Ba2CaPuO6 (space group C2/m) by r²SCAN shifted to the HSE06 gap -> refractive index at 589 nm (at 3° from a) 2.04, refractive index at 589 nm (along b) 2.07, refractive index at 589 nm (nearly perpendicular to the ab plane) 2.08